K2TaNbO6 (#123), +1% equibiaxial strain in (001) by DFT (PBEsol) => unit-cell parameter a 4.028 Å, length of lattice vector c 7.949 Å, crystal density 5.770 g/cm^3, mean NN distance 2.164 Å, minimum first-shell distance around Nb 1.985 Å, distance from niobium to the furthest atom in its first coordination sphere 2.014 Å
Cu2ZnGeTe4 (I-42m) by DFT (r2SCAN) => unit-cell parameter a 6.025 Å, length of lattice vector c 11.99 Å, crystal density 5.919 g/cm^3, mean NN distance 2.580 Å; vs lab value: a = 5.977, c = 11.883 Å (stannite, 300 K), density = 6.067 g/cm³ (stannite, 300 K, X-ray)
Sn2GeSeTe2 (#164) by DFT (PBE) => unit-cell parameter a 4.347 Å, length of lattice vector c 10.65 Å, crystal density 6.139 g/cm^3, mean NN distance 3.027 Å, minimum first-shell distance around Sn 3.034 Å, distance from tin to the furthest atom in its first coordination sphere 3.172 Å
Co3Pd2BiAs (Fd-3m) by DFT (PBE) => unit-cell parameter a 11.98 Å